{"compound": "ordered AlAs0.5Sb0.5", "space_group": "P-4m2", "method": "GGA-PBE", "a-axis length [angstrom]": 4.236, "lattice constant c [angstrom]": 11.93}
{"compound": "In2GaAl3N6", "space_group": "Cm", "system": "C-for-N substitution (CN) (next to 3 Al and 1 In), 1 out of 18", "method": "GGA-PBEsol", "a-axis length [angstrom]": 12.00, "unit cell dimension b [angstrom]": 3.264, "lattice constant c [angstrom]": 7.740, "average of the 4 shortest interatomic distances from the doping site [angstrom]": 2.025, "volume change per atom [%]": 0.885}
{"compound": "TiMoSi", "space_group": "Ima2", "system": "Ta-for-Mo substitution (TaMo), Ta doping level: 12.5%", "method": "r²SCAN", "a-axis length [angstrom]": 4.957, "unit cell dimension b [angstrom]": 6.033, "lattice constant c [angstrom]": 5.977, "average of the 15 shortest interatomic distances from the doping site [angstrom]": 2.949, "volume change per atom [%]": 0.731}
{"compound": "face-centered cubic Co", "system": "substitutional Cr dopant (CrCo), 1 out of 27", "method": "GGA-PBE", "remark": "doubtful", "a-axis length [angstrom]": 3.524, "average of the 12 shortest interatomic distances from the doping site [angstrom]": 2.499, "volume change per atom [%]": 0.222}
{"compound": "ScAlO3", "space_group": "Cm", "system": "Ti-for-Sc substitution (TiSc) (4-fold site), Ti doping level: 25%", "method": "GGA-PBE", "a-axis length [angstrom]": 12.62, "unit cell dimension b [angstrom]": 3.099, "lattice constant c [angstrom]": 5.945, "average of the 4 shortest interatomic distances from the doping site [angstrom]": 1.891, "volume change per atom [%]": -1.722}
{"compound": "HfNbSe4", "space_group": "P2/m", "method": "PBE+D3(BJ)", "a-axis length [angstrom]": 6.050, "unit cell dimension b [angstrom]": 3.553, "lattice constant c [angstrom]": 6.180, "density [g/cm³]": 7.341, "mean nearest-neighbour (NN) spacing [angstrom]": 2.616, "angle β between the conventional lattice vectors a and c [degrees]": 90.07}
{"compound": "Y2Sc2InN5", "space_group": "R-3m", "method": "r²SCAN", "a-axis length [angstrom]": 3.338, "lattice constant c [angstrom]": 40.30}
{"compound": "HfTe2", "system": "P substituting for Te in a sheet, 1 in 24", "method": "GGA-PBE", "a-axis length [angstrom]": 3.968, "vertical distance between the top and bottom atoms [angstrom]": 3.593, "average of the 3 shortest interatomic distances from the doping site [angstrom]": 2.516, "change in the in-plane area per atom [%]": -0.763}